First-principles data

Compound  Symmetry  Case  Theory  Remark  Result
InTaO4  Cmmm  +4.5% biaxial strain parallel to (001), zero out-of-plane strain  PET-OMAD-S+D3(BJ) (machine-learned potential)  -  elastic strain energy 54.93 meV/atom; mean in-plane stress σ_∥ (positive = tensile) 14.35 GPa
titanite-type CaAlTaO5  -  -  DFT (PBEsol)  -  mean clamped-ion dielectric constant 3.979; directionally averaged long-wavelength refractive index 1.995
SnCl2  C2/m  (100) biaxial strain, ε = +2.4%  DFT-LDA  -  softest optical mode frequency at q = 0 (negative if unstable) 34.19 1/cm
LaCuIn3  I4mm  -  HSE06 hybrid DFT  doubtful: it includes the strain energy of another functional's geometry  ΔE_f -0.49 eV per atom